First-principles data

formula  space group  system  method  remark  result
C6K2LaS2  No. 164  spin-orbit: if heavy  phonons alone in r2SCAN, at 300 K  -  phonon-limited electrical resistivity at 300 K (r2SCAN, including any spin-orbit correction) 11.44 uOhm cm; r2SCAN electron mean free path at 300 K, including any spin-orbit correction 34.7 nm
CaCo2MnO6  No. 8  -  DFT-r2SCAN  -  calculated energy band gap 1.8 eV
BaY6Si3B6O24F2  P3m1  -  DFT-r2SCAN  -  electron density-of-states effective mass 1.04 m0; m*_DOS,h 24.06 m0; minimum energy separation to the next conduction band for states near the CBM 0.29 eV; lightest principal electron mass 0.84 m0; electron effective mass in the heaviest direction 1.32 m0; energy separation between the CBM and the opposite-spin conduction band edge 0.00 eV
LuS2  Pnma  (111) surface  r2SCAN+rVV10  perhaps lowered by a distortion  E_surf 0.8 J/m²
BCr2Ga  No. 194  -  DFT-r2SCAN  -  D_calc 6.66 g/cm3; E_compound − E_competing phases 289 meV atom⁻¹; atomization energy per atom 3.99 eV per atom; total density of states (TDOS) at EF 0.64 per eV per atom
Al2MgSe4  No. 166  -  HSE06, with r2SCAN's spin-orbit correction  -  calculated photodiode band gap 2.13 eV
Ni3Be2Zn  P4/mmm  -  DFT-r2SCAN  -  modulus of elasticity in shear 98 GPa; Young's modulus 251 GPa
CaO2Pt  No. 12  temperature: 300  Boltzmann equation in PET-MAD, on a structure that the potential relaxed and DFT didn't  -  relative coherence contribution to the lattice thermal conductivity at 300 K (BTE, machine-learned potential) 0.63 %; 4-phonon scattering normalised by total scattering for heat-transporting modes at 300 K (phonon Boltzmann equation, MLFF) 6.7 %; phonon mean free path at which the normalized cumulative κL reaches 0.5 (BTE with an MLFF, T = 300 K) 46.7 nm; κph(300 K) along a from Boltzmann transport with a machine-learned force field 8.72 W/mK; lattice contribution to the thermal conductivity along b at 300 K (Boltzmann transport, ML interatomic potential) 40.43 W/mK; lattice thermal conductivity κL in the c direction at 300 K from the phonon BTE with a machine learning interatomic potential 10.31 W/mK
hexagonal Mn5Si3  No. 193  -  DFT-r2SCAN  -  modulus of elasticity in shear 89 GPa; Young's modulus 222 GPa
AgAuLa2O6  No. 12  -  DFT-r2SCAN  -  modulus of elasticity in shear 37 GPa; Young's modulus 101 GPa
V2MoN3  P-6m2  spin-orbit: if heavy  phonons alone in r2SCAN, at 300 K  -  phonon-limited electrical resistivity at 300 K (r2SCAN, including any spin-orbit correction) 18.19 uOhm cm; r2SCAN electron mean free path at 300 K, including any spin-orbit correction 8.0 nm
NiPtS2  No. 53  temperature: 300  DFT-r2SCAN  -  largest principal value of the r2SCAN BTE lattice thermal conductivity tensor at 300 K 40.28 W/mK; directionally averaged lattice thermal conductivity κl at 300 K for a monoisotopic composition (Peierls–Boltzmann equation, r2SCAN) 37.32 W/mK; Γ_4ph/Γ_total of heat-carrying phonons at 300 K (r2SCAN, BTE) 10.8 %; thermal-conductivity-weighted median phonon mean free path at 300 K from r2SCAN BTE calculations 145.3 nm; lattice thermal conductivity along the a axis at 300 K from the Boltzmann transport equation with r2SCAN 32.52 W/mK; lattice contribution to the thermal conductivity along b at 300 K (Boltzmann transport, r2SCAN meta-GGA) 35.46 W/mK